Computed values

r²SCAN+rVV10 run on clean TiN(100) surface, RuO4 adsorbed on a full inhibitor layer of 1,2,4-triazole (bound by triazole → C2H2N3* + ½ H2; 5.6 per nm²), simulation cell cross-section 1.78 nm² finished: shortest distance from the molecule's O to an inhibitor's H = 2.38 Å, vertical distance of the precursor's Ru above the undisturbed layer's highest heavy atom = 2.3 Å, total Bader charge of the adsorbed molecule = -0.13 e
r²SCAN with semicore states run on amorphous Ga2O3, Ga atom (bonded to 4 O at 1.85 to 1.90 Å) (the higher in coupling of 2 such), defect-free, quenched sample 2 (remark: such values missed their lab check; a learned potential made the glass; the sign means little, as η is near 1) finished: NQCC C_Q for Ga-71 = 18.7 MHz
rev-vdW-DF2 run on reaction Rh(Cp)* + O* → Rh(cyclo[CCHCHCHCH])* + OH* on Rh(211) (remark: this method puts whole depositions too far uphill) finished: ΔE_rxn (species adsorbed separately) = 0.05 eV
HSE06 run on cubic BAs (F-43m), Si on B's site, charge +1 finished: direction-independent on-site spring constant k of silicon = 20.7 eV/Å²
PBE0-D3(BJ)//ωB97X-D3(BJ) run on gas-phase dissociative ionization e⁻ + VCl3(SMe) → VCl2(SMe) + Cl⁺ + 2 e⁻ (remark: not checked against measurements) finished: thermochemical threshold at 0 K = 16.28 eV
r²SCAN run on In-Ga-Zn oxide (amorphous, 4:2:3 metal atomic ratio), In atom (with a share of the trapped electrons; neighbours O at 2.07, 2.09, 2.13 and 2.61 Å; nearest metal In at 2.75 Å; 3.02 Å from the defect) at interstitial H (charge -1; as a hydroxyl; nearest metals In at 2.6 Å, In at 2.7 Å, In at 3.0 Å, Zn at 3.0 Å and In at 3.2 Å) (remark: a learned potential made the glass; metals trap two of the electrons, and in HSE06 such forms are almost never as stable as charge +1) finished: sphere-projected s population difference for the same atom (defective minus defect-free) = 0.10
r²SCAN run on bcc Mo symmetric tilt Σ9 (114)/[1-10] GB with Ni solute, most stable site, solute coverage of 1 atom per 0.84 nm² finished: closest Ni-Mo separation at the solute atom = 2.46 Å, atoms-in-molecules (AIM) charge of the Ni solute atom = -0.76 e, atomic volume of the Ni solute (Voronoi) = 13.9 Å^3
r²SCAN+rVV10 run on clean Ru(0001) surface, bis(cyclopentadienyl)ruthenium adsorbed on a full inhibitor layer of (dimethylamino)trimethylsilane (bound by SiMe3(NMe2) → SiC5H14N* + ½ H2; 1.9 per nm²), less one molecule per cell,, simulation cell cross-section 1.57 nm² (remark: not checked against measurements) finished: E_ads of the molecule (negative = bound) = -1.00 eV
transition-state theory on rev-vdW-DF2//r²SCAN+rVV10 run on amorphous SiO2 with 4.1 OH per 100 Å² of surface, tetrakis(dimethylamido)hafnium adsorbed on a full inhibitor layer of butanoic acid (bound by nPrCOOH + OH* → C4H7O2* + H2O; 3.4 per nm²), simulation cell cross-section 1.45 nm² (remark: not checked against measurements; one patch of a glass that a learned potential made; the slab has a lower form; with estimated vibrations) finished: Arrhenius E_des for intact molecular desorption at 250 °C = 0.64 eV, decadic logarithm of the molecular desorption rate constant in s⁻¹ at 150 °C = 11.5, decadic logarithm of the molecular desorption rate constant in s⁻¹ at 250 °C = 13.0
HSE06 on r²SCAN geometries run on In-Ga-Zn oxide (amorphous, 1:2:1 metal atomic ratio), H atom (neighbours Ga at 1.60 Å (which has 3 O), In at 1.91 Å (4 O); nearest O at 2.46 and 2.57 Å) at an O vacancy holding two H (charge 0; as two H on metals; the missing O was bonded to 1 In, 2 Ga and 1 Zn; nearest metals Ga at 1.8 Å, Ga at 2.1 Å, In at 2.1 Å, Zn at 2.6 Å and Zn at 3.6 Å) (remark: such values missed their lab check, which had only other elements; a learned potential made the glass) finished: ²H NMR quadrupolar coupling parameter C_Q = 0.076 MHz, EFG asymmetry parameter η = 0.34
r²SCAN run on In-Ga-Zn oxide (amorphous, 1:4:1 metal atomic ratio), Zn atom (bonded to 5 O; 2.92 Å from the defect) at an O vacancy holding one H (charge +1; as H on metal; the missing O was bonded to 3 Ga; nearest metals Ga at 1.8 Å, Ga at 2.0 Å, Ga at 2.2 Å, Ga at 3.1 Å and Zn at 3.1 Å) (remark: such values missed their lab check; a learned potential made the glass) finished: C_Q (e²qQ/h) of ⁶⁷Zn = -15.4 MHz, EFG asymmetry parameter η = 0.86
HISS + transition-state theory with r²SCAN prefactors run on oxygen vacancy in amorphous mixed In–Ga oxide, metal ratio In:Ga = 1:5, average of all samples (remark: a learned potential made the glass; not checked against measurements) finished: log10 D (cm²/s) at 100 °C, EF at the CBM, with trapping in charge state 0 = -32.4, log10 D (cm²/s) at 200 °C, EF at the CBM, with trapping in charge state 0 = -25.7, log10 D (cm²/s) at 300 °C, EF at the CBM, with trapping in charge state 0 = -21.3, log10 D (cm²/s) at 400 °C, EF at the CBM, with trapping in charge state 0 = -18.3
r²SCAN+rVV10 run on SOCl2 on fluorinated monoclinic HfO2(-111) with 18.3 F/nm², undissociated, 0.76 molecules/nm² (remark: the surface is metastable, as it has a lower form; a bond of the surface opens) finished: net QTAIM charge of the adsorbate = 0.08 e, E_vac(after adsorption) − E_vac(before adsorption) = -0.74 eV
r²SCAN run on tungsten (Im-3m, #229), platinum on the tungsten sublattice at the γus configuration for (110) slip by 1/2[1-11] (remark: not checked against measurements; the reference site may not be converged) finished: E_seg at the site nearest the fault plane, negative for binding = -1.291 eV, change in fault energy per 1% of sites, estimated for a dilute random solid solution = -73.7 mJ/m²
RPBE on rescaled rev-vdW-DF2 geometries run on B in place of one Si atom 4.2 Å below the Ru/Si-terminated CsCl-type RuSi(110) surface (remark: the same calculation in rev-vdW-DF2 missed its lab check on pure metals) finished: substitution energy E_sub with BH3 gas minus 3/2 H2 as the B reservoir and solid Si as the Si reservoir = 0.81 eV
optB88-vdW//r²SCAN+rVV10 run on amorphous TiO2 with 4.1 OH per 100 Å² of surface, reaction aniline → aniline* (which only swaps a proton with the surface), simulation cell cross-section 1.46 nm² (remark: r2SCAN+rVV10 missed its lab check on barriers; one patch of a glass that a learned potential made; the saddle may be that of another motion; the step only swaps a proton, and leaves the molecule whole) finished: ΔE‡ (from the adsorbed state) = 1.22 eV, transition-state energy relative to the separated reactants = -0.14 eV
HISS run on O vacancy near the interface of SiO2 on the ±c polar faces of 4H-SiC, 3.4 Å into the amorphous SiO2 from interface 1, the Si face, (0001), of 4H-SiC against SiO2, at a site bonded to 2 Si, Fermi level at the VBM of 4H-SiC, against O2 molecules (remark: one site in one model; not checked against measurements) finished: formation energy for a defect charge of +2 = 3.76 eV, formation energy for a defect charge of +1 = 5.25 eV, formation energy for a defect charge of 0 = 6.36 eV
B2GP-PLYP-D3(BJ)//ωB97X-D3(BJ) run on O⁻ formation from gas-phase MnO by electron attachment with loss of atomic Mn (remark: not checked against measurements) finished: thermochemical threshold at 0 K = 1.84 eV
RPBE//rev-vdW-DF2 run on surface dissociation step O2(ad) → 2 O(ad) on iridium(111) with a pre-existing oxygen coverage of 9.7 atoms per nm², cell cross-section 1.03 nm^2 (remark: the layer rearranges into a higher form than its reference, and a lower one may exist; the barrier may be too high, as the path starts above the reactants' lowest state; the search may have missed a lower arrangement of the layer; the reactant is unbound in this method, so this means little) finished: Ea from the adsorbed reactant = 0.47 eV
GGA-PBEsol run on ZrO2:Cr (18.8 cat%) in the monoclinic P21/c phase with compensating V_O on 4.69% of sites, stress-free, Zr26Cr6O61 SQS supercell, one configuration (remark: not checked against measurements) finished: smallest pseudocubic lattice constant = 5.099 Å, second-longest pseudocubic lattice parameter = 5.117 Å, longest cell edge in the pseudocubic setting = 5.265 Å
PBEsol ΔSCF on r²SCAN geometries run on diamond-cubic Ge (Fd-3m), Ir on Ge's site, at the measured lattice, charge +1, atom: Ge with 1 Ir at 2.38 Å and 3 Ge at 2.48 Å, 2.4 Å from the defect (remark: such values missed their lab check; one k-point can split like atoms by about 0.3 eV; less sure, as charge may have moved towards the hole) finished: Ge 2p XPS chemical shift relative to the defect-free host = 0.06 eV
CCSD(T)//ωB97X-D3(BJ) run on dissociative ionization of gas-phase MgBr(OH) by electron impact to give Mg(OH)⁺ + Br + 2e⁻ (remark: not checked against measurements) finished: thermochemical threshold at 0 K = 11.56 eV
rev-vdW-DF2//r²SCAN+rVV10 run on clean Co(0001) surface, reaction Ru(C6H6)(chd) → C12H13Ru* + H* (by C-H scission; Ru(C6H6)(chd) = (benzene)(1,3-cyclohexadiene)ruthenium), simulation cell cross-section 0.84 nm² (remark: not checked against measurements) finished: adsorbed-product state energy with respect to the isolated reactants = -1.18 eV
HSE06 on r²SCAN geometries run on In-Ga-Zn oxide (amorphous, 1:1:4 metal atomic ratio), O atom (bonded to 1 In and 2 Zn; 2.06 Å from the defect) at an O vacancy holding two H (charge +2; as one H on metal and a hydroxyl; the missing O was bonded to 1 Ga and 2 Zn; nearest metals Ga at 1.8 Å, Zn at 1.9 Å, Zn at 2.9 Å, Ga at 3.3 Å and Zn at 3.4 Å) (remark: such values missed their lab check; a learned potential made the glass) finished: ¹⁷O quadrupole coupling constant (C_Q) = -3.60 MHz